B2 NiAl (Pm-3m, #221) by DFT (PBE) -> cell parameter a 2.893 Å, density 5.875 g/cm³, average nearest-neighbor distance ⟨d_NN⟩ 2.506 Å, d_min(Al–first shell) 2.506 Å, first-shell Al bond distance (max.) 2.506 Å; vs experimental value: a = 2.88 Å (B2, kappa-iii precipitate in cast nickel-aluminium bronze), density = 5.869 g/cm³
ordered GaTe0.5Se0.5 (R3m, #160) by PBE+D3(BJ) -> cell parameter a 3.940 Å, lattice parameter c 24.33 Å, density 5.269 g/cm³, average nearest-neighbor distance ⟨d_NN⟩ 2.518 Å
ordered W0.5Mo0.5S1.5Se0.5 (P3m1, #156), uniaxial strain ∥ [1-100]: +3% by GFN1-xTB (tight binding) -> cell volume per atom 18.1 Å3/atom
cubic CdSe (F-43m, #216), same cell size and shape as CdS by hybrid DFT (HSE06) -> theoretical VBM–CBM gap 1.43 eV; vs experimental value: unstrained CdSe (sphalerite, F-43m): band gap = 1.7 eV (300 K, direct)